## (11-21)[1-100] symmetric tilt boundary in hexagonal close-packed Ti, uniaxially strained along the GB normal at 0 K with no lateral relaxation, 36-site bicrystal, minimum width 5.1 Å, GB spacing 13 Å, kinetic-energy cutoff 450 eV, strain from the length of the clean bicrystal
r2SCAN meta-GGA results
remark: a lower structure of the boundary may exist; the cell's two boundaries interact
maximally elongated Ti–Ti bond length, 0% strain: 2.86 angstrom
largest inscribed sphere radius at 0% strain, with atoms treated as points: 2.0 angstrom